Computed values

Ru (ruthenium) (space group P6<sub>3</sub>/mmc), hop of a single Re impurity into an adjacent Ru vacancy, 2.64 Å jump with fractional vector 0.33, 0.67, 0.5 by PBEsol + a wind-force scattering model (remark: the same calculation in r2SCAN missed its lab check; its sign is often wrong in transition metals) => electron-wind coefficient K, the wind's effective charge times the resistivity (negative if pushed along the electron flow) (current along the jump) 172 μΩ cm